Calculated properties

We ran DFT (LDA) on RbInC₂O₆ [R3̄, #148] and found that its hole mass (harmonic mean over directions) is 2.999 m_e.
We ran DFT (LDA) on NaIn₂GaBr₄ [P2/m, #10] and found that its hole mass (harmonic mean over directions) is 0.186 m_e.
When InFeB₂O₆ [R3̄, #148] is calculated with DFT-r2SCAN (remark: not the ground state), the hole mass (harmonic mean over directions) is 1.748 m_e and the largest spin moment on one atom is 4.134 μB.
When SnHg₂ZnTe₄ [R3m, #160] is calculated with DFT-r2SCAN, the hole mass (harmonic mean over directions) is 0.409 m_e.
When CaZn2P2 [P-3m1] is calculated with DFT (LDA), the hole mass (harmonic mean over directions) is 0.215 m_e.
When InSbS4 [P2/m] is calculated with optPBE-vdW (remark: doubtful: the gap is so narrow that the bands may be inverted), the hole mass (harmonic mean over directions) is 0.848 m_e.
When In₂Sc₂AlN₅ [R3m, #160] is calculated with BEEF-vdW, the hole mass (harmonic mean over directions) is 0.601 m_e.
When Cs₂YSbTe₄ [P2/m, #10] is calculated with DFT-r2SCAN, the hole mass (harmonic mean over directions) is 0.378 m_e.
When Bi₄Se₄I₃Cl [Cm, #8] is calculated with rVV10, the hole mass (harmonic mean over directions) is 0.811 m_e, the shear modulus (Hill average) is 11.77 GPa, the Young's modulus (Hill average) is 30.27 GPa, the highest zone-centre vibration of the computed cell is 176.4 cm⁻¹, the energy of mixing from BiSeI and BiSeCl in the P63mc structure is 5.623 meV/atom and the Poisson's ratio (Hill average) is 0.286.
We ran DFT-r2SCAN on SrBiSe₃ [C2/m, #12] and found that its hole mass (harmonic mean over directions) is 0.352 m_e.
We ran PBEsol+D3(BJ)+SOC on CsGaPH [P3m1, #156] and found that its hole mass (harmonic mean over directions) is 0.554 m_e.
When Mg₂ZnCd₂S₅ [Imm2, #44] is calculated with DFT (LDA), the hole mass (harmonic mean over directions) is 0.630 m_e.
We ran r2SCAN+D3(BJ) on AuGaSiSe₄ [I4̄, #82] and found that its hole mass (harmonic mean over directions) is 1.316 m_e.
We ran TASK on CsLiSe [P6̄m2, #187] (remark: doubtful) and found that its hole mass (harmonic mean over directions) is 1.363 m_e.
We ran DFT-PBEsol on Ba₂AuInO₄ [P4/mmm, #123] (remark: doubtful: two programs disagree under PBEsol) and found that its hole mass (harmonic mean over directions) is 0.965 m_e.
We ran DFT-PBEsol on Cu₃AlGa₂O₆ [C2/m, #12] (remark: doubtful) and found that its hole mass (harmonic mean over directions) is 1.550 m_e.
When CdMgZnS₃ [Cc, #9] is calculated with OFR2, the hole mass (harmonic mean over directions) is 0.471 m_e.
When Cs₂TlTaSe₄ [I4̄2m, #121] is calculated with r2SCAN+D3(BJ)-ATM (remark: doubtful), the hole mass (harmonic mean over directions) is 1.416 m_e.
When CuInSnTe₄ [I4̄, #82] is calculated with r2SCAN+SOC, the hole mass (harmonic mean over directions) is 0.157 m_e.
We ran DFT-PBEsol on In₂Ga₃P₄As [R3m, #160] (remark: doubtful: the gap is so narrow that the bands may be inverted) and found that its hole mass (harmonic mean over directions) is 0.141 m_e.
We ran DFT (LDA) on CaCu2Se2 [P-3m1] and found that its hole mass (harmonic mean over directions) is 0.229 m_e.
When NaLi₃Be₂Te₃S [Cm, #8] is calculated with DFT-r2SCAN (remark: doubtful), the hole mass (harmonic mean over directions) is 0.575 m_e.
We ran DFT-PBEsol on ScAl4N5 [I4/m] and found that its hole mass (harmonic mean over directions) is 0.510 m_e, its shear modulus (Hill average) is 192.4 GPa, its Young's modulus (Hill average) is 457.8 GPa, its elastic constant C11 is 481.6 GPa and its elastic constant C12 is 123.4 GPa.
When K₄Li₄Se₃S [I4mm, #107] is calculated with DFT-PBEsol (remark: doubtful), the hole mass (harmonic mean over directions) is 0.989 m_e.